DFT results

[r2SCAN meta-GGA] ZrV₃C₄ (space group #166), point defect O_{C} (next to 6 V), sublattice concentration 1/16: unit cell dimension a = 3.043 Å, c = 29.66 Å, mean dopant-site bond length (CN = 6) = 2.224 Å, relative change in volume per atom = 0.321 %
[SevenNet-l3i5 (machine-learned potential)] Hf2NbCr2C5 (space group R3m), neutral Nb-on-Hf antisite (site 1 of 2), 40-atom cell, from the pure elements: formation energy = 0.65 eV
[HSE12] CsLaCdTe₃ (space group #63): calculated widest band gap in the vicinity of the Fermi level = 2.748 eV, calculated electronic gap between occupied and empty levels = 2.748 eV
[r2SCAN+SOC] LaIr₂PdAl₄ (101̄0) surface (space group #166), film 4.9 angstroms in thickness (remark: doubtful): density of states within about 0.2 eV of the Fermi energy = 0.478 states/eV per atom